First-principles data

Within PBEsol+D3(BJ), I2Br in C2 (-1% uniaxial strain along [100]) is found to have a computed minimum direct band gap of 1.481 eV.

Within HSE, Ca2GeSe4 in Cmmm (on the lattice of Ca2SnSe4) is found to have a computed minimum direct band gap of 0.551 eV and a median optical transition energy of 5.187 eV.

Within WC, 24R-SiC in R3m is found to have a computed minimum direct band gap of 2.743 eV. In experiments on SiC (cubic, F-43m), the smallest direct gap is 6.0 eV (300 K).

Zr2Sn3Se10 in C2/m (+1.6% uniaxial strain along [010], other dimensions held) was studied in r2SCAN+D3(BJ), where its computed minimum direct band gap equals 0.726 eV.